{"formula": "diamond (carbon)", "case": "Ge-vacancy complex, charge 0, spin 1, about D3d symmetry, nucleus: C with 3 C at 1.51 to 1.53 Å and 1 Ge at 2.02 Å, with the most spin, mean of 6 alike", "xc": "PBEsol on HSE06 geometries", "carbon-13 contact hyperfine coupling [MHz]": 34.8, "b(¹³C) (where A∥ = a + 2b) [MHz]": 11.8, "site spin magnetisation (Voronoi-cell integration) [electrons]": 0.206}
{"formula": "beta-carborundum", "case": "C antisite on the Si site paired with O at the C position, 3C polytype, charge +1, spin 1/2, about C3v symmetry, nucleus: C with 4 Si at 1.88 to 1.89 Å, 4.4 Å from the atom with the most spin, mean of 3 alike", "xc": "DD-PBE0 on HSE06 geometries", "carbon-13 contact hyperfine coupling [MHz]": 24.4, "b(¹³C) (where A∥ = a + 2b) [MHz]": 0.96, "site spin magnetisation (Voronoi-cell integration) [electrons]": 0.013}